Simulation summary

Compound  Symmetry  Method  Result
RbGaSe3  P21/c  r2SCAN+rVV10  ΔHf -0.89 eV per atom
tetragonal Cu2Hf4NaSi4As2Te2Cl  I4/mmm  r2SCAN+rVV10  mean specific surface energy of the Wulff polyhedron 0.42 J/m²; Wulff area ratio A_{hkl}/A_total for the dominant form 79 %; Wulff shape flatness 7.46; elongation of the equilibrium morphology 1; particle sphericity from the Wulff construction 0.52; formation energy E_f of 5 nm NPs -0.735 eV per atom
rhombohedral CuLuO2  R-3m  r2SCAN's bands and phonons, by Fröhlich's formula  Fröhlich coupling constant α of the more strongly coupled carrier (r2SCAN phonons) 4.8
rhombohedral Ba6SbO16As3  R3m  DFT (r2SCAN)  ΔHf -2.47 eV per atom